DFT results

compound, case, theory, remark, length of the newly formed Si-O bond in the product [Å]
low-cristobalite SiO2(101) with 4.9 single silanol groups per square nanometre, "reaction O-H* + SiMe3Cl → O-SiMe2Cl* + CH4 (first ligand exchange), 1.63 nm² cell", r2SCAN+rVV10, other bonds change too, 1.62